Computed values

| formula | symmetry | method | C–H nearest-neighbor distance [angstrom] | shortest C–C distance [angstrom] | C–P nearest-neighbor distance [angstrom] | C–Br nearest-neighbor distance [angstrom] |
|---|---|---|---|---|---|---|
| C20H13Br2P | P-1 | r2SCAN+rVV10 | 1.08 | 1.35 | 1.81 | 1.90 |